Mn$_2$ThSi$_2$ in I4/mmm, tetragonal, spins parallel
functional: HSE06
electronic DOS in a window of about ±0.4 eV centered on the Fermi energy: 0.399 states/eV per atom
DOS spin polarization near E$_F$: -46.23 %
maximum local spin moment: 3.420 μ_B
observed: Mn2ThSi2 (tetragonal, I4/mmm): ordered moment = 1.75 μB (for Mn)

manganese monogermanide (MnGe) in P6/mmm, hexagonal, no spin
functional: WC
electronic DOS in a window of about ±0.4 eV centered on the Fermi energy: 1.495 states/eV per atom

Pb$_2$AgCu$_3$Te$_6$ in P1, triclinic, +1.5% uniaxial strain along [001]
functional: r2SCAN
electronic DOS in a window of about ±0.4 eV centered on the Fermi energy: 0.508 states/eV per atom
ΔE vs. the undeformed cell: 0.899 meV/atom
uniaxial tensile stress (negative in compression): 0.579 GPa

TaSn4S6Se4 in P3m1
functional: rev-vdW-DF2
electronic DOS in a window of about ±0.4 eV centered on the Fermi energy: 0.204 states/eV per atom

Ta$_3$WTe$_8$ in P$\bar{6}$m2, hexagonal
functional: optB88-vdW
electronic DOS in a window of about ±0.4 eV centered on the Fermi energy: 0.584 states/eV per atom

Tl$_2$Zn$_4$NbTa in P4/mmm, tetragonal, -1% biaxial strain in the (110) plane
functional: r2SCAN
electronic DOS in a window of about ±0.4 eV centered on the Fermi energy: 0.264 states/eV per atom
ΔE vs. the undeformed cell: 2.572 meV/atom
average in-plane stress (tensile positive): -2.428 GPa

Mo$_3$TiS$_6$Te$_2$ in P3m1, trigonal, on the lattice of ZrMo3S6Te2
functional: optB86b-vdW
electronic DOS in a window of about ±0.4 eV centered on the Fermi energy: 0.247 states/eV per atom

Ru4Rh2NiAl7 in C2/m, at 9 GPa
functional: HISS
electronic DOS in a window of about ±0.4 eV centered on the Fermi energy: 0.177 states/eV per atom

Al$_4$CuIr$_3$ in I4/mmm, tetragonal, I4/mmm order with 42% unlike pairs
functional: OFR2
electronic DOS in a window of about ±0.4 eV centered on the Fermi energy: 0.275 states/eV per atom

TaMo3S8 in Imm2
functional: rVV10
electronic DOS in a window of about ±0.4 eV centered on the Fermi energy: 0.286 states/eV per atom

Fe2BC in P-6m2
functional: r2SCAN
electronic DOS in a window of about ±0.4 eV centered on the Fermi energy: 0.485 states/eV per atom
DOS spin polarization near E$_F$: 2.40 %
maximum local spin moment: 1.088 μ_B

Sn$_2$Si$_5$C$_6$Ge in R3m, rhombohedral
functional: r2SCAN
electronic DOS in a window of about ±0.4 eV centered on the Fermi energy: 0.089 states/eV per atom

Ir$_3$RuO$_8$ in Immm, orthorhombic, -3% biaxial strain in the (100) plane, other dimensions held
functional: vdW-DF
electronic DOS in a window of about ±0.4 eV centered on the Fermi energy: 0.471 states/eV per atom
ΔE vs. the undeformed cell: 35.52 meV/atom
average in-plane stress (tensile positive): -18.29 GPa

Mg2GdPd in I4/mmm
functional: PBEsol
electronic DOS in a window of about ±0.4 eV centered on the Fermi energy: 0.918 states/eV per atom
Γ-point frequency of the computational cell's topmost phonon branch: 263.5 1/cm
maximum local spin moment: 7.174 μ_B

AgSc$_3$CdMg in I4/mmm, tetragonal
functional: r2SCAN+SOC
electronic DOS in a window of about ±0.4 eV centered on the Fermi energy: 0.872 states/eV per atom

IrPd$_2$CoGe$_8$ in C2, monoclinic, at 9 GPa
functional: PBEsol
electronic DOS in a window of about ±0.4 eV centered on the Fermi energy: 0.283 states/eV per atom

AgAu3O4 in P-1, P-1 order with 43% unlike pairs
functional: SOGGA
electronic DOS in a window of about ±0.4 eV centered on the Fermi energy: 0.374 states/eV per atom

WMoTa$_2$Si$_2$C$_6$ in Cm, monoclinic
functional: PBEsol
electronic DOS in a window of about ±0.4 eV centered on the Fermi energy: 0.401 states/eV per atom

In$_4$Rh$_2$YLa in C2/m, monoclinic, at 1.5 GPa
functional: r2SCAN
electronic DOS in a window of about ±0.4 eV centered on the Fermi energy: 0.465 states/eV per atom

AlNi$_{12}$Si$_3$ in P4/mmm, tetragonal, +1.5% uniaxial strain along [001]
functional: PBEsol
electronic DOS in a window of about ±0.4 eV centered on the Fermi energy: 0.799 states/eV per atom
ΔE vs. the undeformed cell: 1.481 meV/atom
uniaxial tensile stress (negative in compression): 3.181 GPa

TiAg in Fd-3m
functional: HSE06
electronic DOS in a window of about ±0.4 eV centered on the Fermi energy: 0.584 states/eV per atom
DOS spin polarization near E$_F$: 25.79 %
maximum local spin moment: 1.615 μ_B

Zr$_2$WReS$_8$ in P3m1, trigonal
functional: optB86b-vdW
electronic DOS in a window of about ±0.4 eV centered on the Fermi energy: 0.372 states/eV per atom

Ga$_4$FeMn$_3$Co$_8$ in Pm$\bar{3}$m, cubic
functional: HSE06
electronic DOS in a window of about ±0.4 eV centered on the Fermi energy: 0.535 states/eV per atom
DOS spin polarization near E$_F$: -47.20 %
maximum local spin moment: 3.550 μ_B

CrPd4Au3 in I4/mmm, spins ferromagnetic
functional: WC
electronic DOS in a window of about ±0.4 eV centered on the Fermi energy: 0.794 states/eV per atom
DOS spin polarization near E$_F$: 43.63 %
maximum local spin moment: 3.009 μ_B